rev-vdW-DF2//r2SCAN+rVV10 run on a-Al2O3 with an OH site density of 7.2 sites/nm², reaction [C2F3O2]* + Mo(CO)6 → [C2F3O2]Mo(CO)5* + CO at a full inhibitor layer of CF3COOH (bound by CF3COOH + OH* → C2O2F3* + H2O; 3.6 per nm²), less one molecule per cell,, 1.11 nm² cell (remark: not checked against measurements; one patch of a glass that a learned potential made; the slab has a lower form) finished: transition-state energy (relative to the separated reactants) = 0.75 eV, activation barrier (from the adsorbed state) = 1.53 eV, reaction energy (from the separated reactants to the adsorbed products) = 0.54 eV, reaction energy (from the separated reactants to the separated products) = 0.76 eV